First-principles data

monoclinic Mg3BeS4 (No. 8); DFT (PBEsol); harmonic mean of the directional hole effective masses 0.669 m0; Voigt–Reuss–Hill shear modulus 23.17 GPa; VRH-averaged elastic modulus E 62.06 GPa; Γ-point frequency of the computational cell's topmost phonon branch 533.1 cm-1; Poisson's ratio from the Hill-averaged bulk and shear moduli 0.339; isotropic aggregate V_P 6.644 km s⁻¹
Rh5Sn (Cmmm); DFT-LDA; average DOS within approximately ±0.2 eV of the Fermi level 1.185 states/eV per atom
monoclinic Pt2ZrHfS8 (No. 12); rVV10; volume 21 Å³ per atom
rhombohedral InAu2Ba (No. 166); HSE06 hybrid DFT; average DOS within approximately ±0.2 eV of the Fermi level 0.470 states/eV per atom; ⟨v_F⟩ 7.047 10⁵ m/s; Voigt–Reuss–Hill shear modulus 19.12 GPa; VRH-averaged elastic modulus E 50.69 GPa; C11 96.05 GPa; C12 48.62 GPa
hexagonal Zn2Ca2Sb2O (No. 194); DFT (PBEsol); K_0 59 GPa
cubic InIrRuTi (No. 216); mBEEF; average DOS within approximately ±0.2 eV of the Fermi level 0.127 states/eV per atom
trigonal Sb3AlN3P (No. 156); DFT (PBEsol); average DOS within approximately ±0.2 eV of the Fermi level 0.225 states/eV per atom
rhombohedral Cd6MgSeTe6 (No. 160); HSE06 hybrid DFT; ΔE_f -0.7 eV/atom